DFT results

With DFT-PBEsol, we obtain for the (110) surface of SmNbO4 (C2/c) (9.7 Å film) a surface energy γ of 0.96 J/m^2. Calculations on the (11-20) AsRhSr surface (P63/mmc) (4.2 Å film) with PET-OMat-S (machine-learned potential) yield a surface energy γ of 0.81 J/m^2. Calculations on the (10-10) surface of RuAl6Si2 (P-62m) (17.5 Å film) with WC (remark: doubtful: it includes the strain energy of another functional's geometry) yield a surface energy γ of 0.98 J/m^2. With DFT (LDA), we obtain for the (110) pyrite-type N2Pd surface (3.4 Å film) (remark: doubtful: it includes the strain energy of another functional's geometry) a surface energy γ of 0.57 J/m^2. Calculations on the (11-20) surface of RuCoPbO6 (P312) (7.6 Å film) with CHGNet 0.3.0 (machine-learned potential) yield a surface energy γ of 0.32 J/m^2. Calculations on the (010) surface of La5NS4 (R-3m) (7.9 Å film) with DFT-PBEsol yield a surface energy γ of 1.11 J/m^2. With DFT-HSE06, we obtain for the (100) OSU surface (P4/nmm) (3.7 Å film) (remark: doubtful: it includes the strain energy of another functional's geometry) a surface energy γ of 0.44 J/m^2. With HSEsol, we obtain for the (100) Nb2Ni surface (I4/mcm) (9.2 Å film) (remark: doubtful: it includes the strain energy of another functional's geometry) a surface energy γ of 2.81 J/m^2. With r2SCAN+rVV10, we obtain for the (11-20) CdGeO6Te surface (P312) (7.6 Å film) a surface energy γ of 1.69 J/m^2. Calculations on the (100) AuBi2Sr surface (P4/nmm) (7.1 Å film) with vdW-DF3-opt1 (remark: doubtful: it includes the strain energy of another functional's geometry) yield a surface energy γ of 0.63 J/m^2. Calculations on the (110) InPtY2 surface (P4/mmm) (12.5 Å film) with PET-OMat-S (machine-learned potential) yield a surface energy γ of 0.89 J/m^2. Calculations on the (11-20) Li2N2Ti surface (P-3m1) (4.6 Å film) with HSE12s (remark: doubtful: it includes the strain energy of another functional's geometry) yield a surface energy γ of 2.20 J/m^2.